Simulation summary

Compound	Space group	Case	Theory	Remark	E_f [eV per atom]	experimental value
Cd2SnS3	P-3m1	-	HSE06	doubtful: it includes the strain energy of another functional's geometry	-0.5	-
Cs2TaI6	P-3m1, #164	-	PBEsol	-	-1.1	-
ordered Hf0.25Zr0.75S0.25Te1.75	P3m1, #156	-	rev-vdW-DF2	-	-1.0	-
TiMoCu4Ag2	P-4m2	-	SevenNet-0 (machine-learned potential)	-	0.2	-
ordered SrZr0.5Ti0.5O3	P4mm, #99	-	PBEsol	-	-3.3	-
Ag2ZnSnS4	P-42m, #111	P-42m ordering, 33% unlike pairs	PET-OMat-S (machine-learned potential)	-	-0.2	-
ZrGe2O6	P-31m, #162	-	PBEsol	-	-2.4	-
cubic double perovskite Sr2ZnWO6	-	-	PBEsol	-	-2.5	-
Ga3P2As	Immm, #71	-	SevenNet-l3i5 (machine-learned potential)	-	-0.1	-
Pt3SeS3Te2	P3m1	-	HSE06+D3(BJ)	doubtful: it includes the strain energy of another functional's geometry	-0.4	-
Au3Cu	Pmmn, #59	-	HSE06	-	0.0	Au3Cu (phase not stated): formation enthalpy -16.1 kJ/mol, or -0.0417 eV/atom (298 K)
Ti5Ir	P4/mmm, #123	-	LDA	doubtful: it includes the strain energy of another functional's geometry	-0.3	-
TaMoSi2C4	P3m1, #156	-	LDA	doubtful: it includes the strain energy of another functional's geometry	0.1	-
KMgBiI6	P312, #149	-	PBEsol	-	-1.1	-
ordered Hg0.2Cd0.8S	I-4, #82	-	PET-OMat-S+D3(BJ) (machine-learned potential)	-	-0.6	-
Ba2BiPO6	Fm-3m, #225	-	rMS-RPBEl	-	-2.0	-